First-principles data

monoclinic zirconium oxide, (V_O–Ta_Zr) defect complex, energetically preferred configuration in each charge state | HSE06 hybrid DFT (remark: not checked against measurements) | minimum principal component of the elastic dipole tensor, charge state -1, Fermi level at the valence band maximum (positive for expansion): -9.5 eV | middle of the three eigenvalues of the elastic dipole P, charge state q = -1, Fermi level pinned at the VBM, P > 0 for expansion: -4.7 eV | elastic dipole tensor, max. principal value (q = -1, EF at VBM, > 0 for expansion): -1.3 eV
theta-Al2O3 in C2/m, Hf on Al's site next to Hf on Al's site, in its lowest form at each charge | HSE06 hybrid DFT (remark: the supercell may bias an open shell's anisotropy; not checked against measurements) | minimum principal component of the elastic dipole tensor, charge state +1, Fermi level at the valence band maximum (positive for expansion): 25.8 eV | middle of the three eigenvalues of the elastic dipole P, charge state q = +1, Fermi level pinned at the VBM, P > 0 for expansion: 27.8 eV | elastic dipole tensor, max. principal value (q = +1, EF at VBM, > 0 for expansion): 33.0 eV